Computed values

AsS₃ScSe (space group P1); MGGAC; directionally averaged hole effective mass (harmonic mean): 1.728 m_0
CdMgSeTe (space group I2₁2₁2₁); DFT (r2SCAN); transverse wave speed c_T in a polycrystalline solid: 1.804 km s⁻¹; Debye temperature from elastic constants: 192.5 K
Ta₂Si (tantalum silicide) (space group I4/mcm), +1.2% [100] uniaxial strain; MACE-MPA-0 (machine-learned potential); energy difference ΔE with respect to the unstrained lattice: 1.906 meV/atom; σ (uniaxial, tension positive): 3.154 GPa
In₂S₃Sb₂Te₃ (space group R-3m); rVV10 (remark: without LO-TO splitting); highest-frequency Γ mode without LO–TO splitting: 225 cm⁻¹
MoSi2-type Au2Al (space group I4/mmm), +1% biaxial strain in the (001) plane; EAM (force field) (remark: without LO-TO splitting); highest-frequency Γ mode without LO–TO splitting: 229 cm⁻¹
LiS (lithium sulfide) (space group P-6m2); DFT (PBEsol); average DOS within approximately ±0.2 eV of the Fermi level: 0.124 states/eV per atom
CSe₂ (space group Cmce), under 1.5 GPa; PET-OMAD-S+D3(BJ) (machine-learned potential) (remark: doubtful: it relaxed to a cell whose proportions differ from the given one's by over 8%); average volume per atom: 22 A^3/atom
ordered Ga₀.₈Al₀.₂Sb (space group I-4); DFT (PBEsol); E_f: -0.1 eV per atom
As₂BiSb (space group R3m), +1% [1-100] uniaxial strain, lateral dimensions fixed; HSEsol; computed band gap: 0.0 eV
InAlPSb (space group P-4m2); DFT (PBEsol); E_f: -0.2 eV per atom
CrAs₂ (chromium arsenide) (space group P6₃/mmc); SOGGA11; bulk modulus B: 110 GPa
Ni-In-Bi compound Ni₃In₂Bi (space group P-6m2); DFT (PBEsol); modulus of rigidity (Hill average): 47.34 GPa; modulus of elasticity (Hill average): 124.7 GPa; c11: 179.7 GPa; c12: 96.60 GPa; c13: 66.89 GPa; c33: 205.2 GPa
AuC₄N₄Na₃ (space group R3c); hybrid DFT (HSE06) (remark: without LO-TO splitting); highest-frequency Γ mode without LO–TO splitting: 2201 cm⁻¹
La-Cu compound LaCu (space group P6₃/mmc), in the LaIr lattice; MS-PBEl; average DOS within approximately ±0.2 eV of the Fermi level: 1.296 states/eV per atom
Ba2CuZnSn2 (space group P-6m2); DFT (PBEsol); bulk modulus B: 42 GPa
GaGe₂Sb (space group I-42d); DFT (LDA) (remark: doubtful: it includes the strain energy of another functional's geometry); E_f: 0.0 eV per atom
CaMg₅As₄ (calcium magnesium arsenide) (space group P-3m1); DFT (PBEsol) (remark: doubtful); mean clamped-ion dielectric constant: 10.03; mean long-wavelength refractive index: 3.167
Sr-Mg-Sn-Al compound SrMgSn₂Al (space group I-4m2); DFT (PBEsol); E_f: -0.4 eV per atom
MgZnAl4O8 (space group R3m); PET-MAD-S 1.6 (machine-learned potential); average volume per atom: 9 A^3/atom
SiSSe (space group I212121); DFT (LDA); average volume per atom: 23 A^3/atom
Br₂GeI₄In₂Pb (space group Cm); DFT (LDA); E_f: -0.8 eV per atom
ordered MgS₀.₅Se₀.₅ (space group R-3m), +0.5% (0001) biaxial strain; DFT (PBEsol); lowest optical-branch frequency at the BZ center (negative for an imaginary mode): 134.0 cm⁻¹; orientation-averaged phonon thermal conductivity at 300 K: 5.203 W/mK; lattice thermal conductivity κ_⊥ (normal to c) at 300 K: 5.088 W/mK; κ_ph ∥ c at 300 K: 5.432 W/mK; mean phonon thermal conductivity κ_ph at 300 K, excluding phonon-isotope scattering: 5.346 W/mK
TiTaAlC (space group P-6m2); DFT (r2SCAN); E_f: -0.8 eV per atom
MgScPt (space group Cmcm); PET-OMat-S (machine-learned potential); lowest optical-branch frequency at the BZ center (negative for an imaginary mode): 76.49 cm⁻¹